{"compound": "threefold vacancy beside Y in HfO2 at Δμ(O) = −1.5 eV", "method": "VASP (PBEsol, Makov-Payne)", "photoionization energy of the first trapped electron [eV]": 2.32, "U (correlation energy) [eV]": 0.713, "binding energy [eV]": 0.765}